DFT results

a-In-Zn-O (cation ratio In:Zn = 1:1), In atom (neighbours O at 2.03, 2.11, 2.15, 2.27, 2.44 and 2.52 Å; nearest metal Zn at 3.27 Å; 2.04 Å from the defect) at an O vacancy (charge +2; the missing O was bonded to 3 In and 2 Zn; nearest metals In at 2.0 Å, In at 2.4 Å, Zn at 2.5 Å, Zn at 2.7 Å and In at 2.7 Å) by DFT-r2SCAN (remark: such values missed their lab check, which had only other elements; a learned potential made the glass) => ¹¹⁵In NMR quadrupolar coupling parameter C_Q -336 MHz, ηQ 0.61